Simulation summary

LiScTaS4 (P2/m), Cl incorporated on the S sublattice (ClS) (5-fold site), dopant: Cl, 12.5% by DFT (PBEsol) → density of states within about 0.4 eV of the Fermi energy 0.255 states/eV per atom
Pb2HfRuO6 (P4/mmm) by DFT (PBE) (remark: doubtful) → density of states within about 0.4 eV of the Fermi energy 0.294 states/eV per atom, maximum site-projected spin moment 1.352 μ_B
CuAl4 (Immm), neutral vacant Al site (VAl) (next to 11 Al and 1 Cu), Al-rich case, periodic cell with 35 atoms by PET-OMAD-S (machine-learned potential) → formation enthalpy 0.54 eV
rock-salt LuSe (Fm-3m), (110) surface, 9.8 Å film by DFT-LDA → density of states within about 0.2 eV of the Fermi energy 0.716 states/eV per atom
MgSiO3 (C2/m), (100) surface, 20.7 Å film by revPBE+D3(BJ) (remark: doubtful: it includes the strain energy of another functional's geometry) → specific surface energy 1.61 J m-2
In2NAs (R3m), Cd incorporated on the In sublattice (CdIn) (3-fold site), doped with 7.14% cadmium, biaxially strained by -2% in the ordered crystal's own (0001) plane by DFT (PBE) → cell parameter a 3.847 Å, cell length c 20.33 Å, average nearest-neighbor distance at the 3-coordinate dopant site 2.396 Å, atomic volume change ΔΩ/Ω0 0.306 %
V5S4 (I4/m) by r2SCAN+rVV10 → density of states within about 0.4 eV of the Fermi energy 0.593 states/eV per atom
GaAl2N3 (P-3m1), neutral vacant N site (VN) (next to 3 Al and 3 Ga), 24 atoms/cell by MS2 (remark: doubtful) → net μ_spin per cell 0.120 μ_B, maximum site-projected spin moment 0.010 μ_B
ordered Al0.5In0.5N (Cm) by HSE06@PBE → theoretical bandgap 2.46 eV [measured: Al0.5In0.5N (alloy, wurtzite, P63mc): optical gap 2.56 eV (film, sputtered on sapphire, degenerate n-type 10^20-10^21 cm-3, Burstein-Moss shifted)]
CoPt2Si6 (Immm) by r2SCAN meta-GGA → density of states within about 0.4 eV of the Fermi energy 0.155 states/eV per atom
B2 PdCu (Pm-3m), (110) surface, 14.7 Å film by DFT-LDA → vacuum work function 5.44 eV
wurtzite cadmium telluride(10-10) slab (P63mc), 4.0 Å thick by DFT (PBEsol) → electron affinity χ 3.59 eV [measured: CdTe (zinc blende, F-43m): electron affinity 4.28 eV (300 K)]